First-principles data

r2SCAN+SOC gives a 2D slab of YBr (P-3m1, no. 164) (1-layer) an electron work function of 4.5 eV. r²SCAN predicts that a neutral Sb vacancy (site 2 of 3) in a sheet of Sb3GaSe4Te2 (20-atom cell) (remark: doubtful) has an electron work function of 5.5 eV. r²SCAN predicts that a (001) film of HfSi2 (about 9 Å thick, with Ta for the outermost Hf) has an electron work function of 4.5 eV. rSCAN gives Au (111) (11.7 Å thick film) an electron work function of 5.3 eV. When it is measured, the work function is 5.3 eV (single crystal, (111) face). PBEsol gives the (110) surface of B11 TiAg (P4/nmm) (8.1 Å film) an electron work function of 4.1 eV. PBE predicts that YSc2N3 (10-10) (P-3m1, no. 164) (11.4 Å thick film) has an electron work function of 3.6 eV. PBEsol predicts that Br substituting for I in a sheet of Pd5AlI2 (1 in 8) (remark: doubtful) has an electron work function of 4.5 eV. PBEsol gives Ta2WMo2 (010) (Fmmm, no. 69) (6.8 Å thick film) an electron work function of 4.8 eV. PBEsol predicts that MnFe2Ni3 (110) (Pmmm, no. 47) (4.0 Å thick film) has an electron work function of 4.8 eV. PBE predicts that ZrTiSi2 (100) (Pmn21, no. 31) (7.5 Å thick film) has an electron work function of 3.7 eV. LDA gives TiNbMo2 (010) (Imm2, no. 44) (6.6 Å thick film) an electron work function of 4.4 eV. PBEsol predicts that a (100) film of Ni2Ag3 (about 8 Å thick) has an electron work function of 4.6 eV.